DFT results

a-SiO2 with a surface OH coverage of 4.1 per nm², reaction [CH3O3S]* + HfCl4 → Cl* + [CH3O3S]HfCl3 at a full inhibitor layer of methanesulfonic acid (bound by MeSO3H + OH* → CH3SO3* + H2O; 3.4 per nm²), less one molecule per cell,, 1.45 nm² cell, gas at 10 Pa by transition-state theory on HSE06-D3(BJ)//r2SCAN+rVV10 (remark: not checked against measurements; an unconfirmed saddle; one patch of a glass that a learned potential made; the slab has a lower form; with estimated vibrations) → log10 of the rate constant of the reaction from the adsorbed state in s⁻¹ (250 °C) 1.0